Simulation summary

Ir4P3N5 [P1]
functional: hybrid DFT (HSE06)
remark: doubtful: two programs disagree under PBEsol
formation energy referenced to the P21/c phases of IrN2 and IrP2: 65.47 meV/atom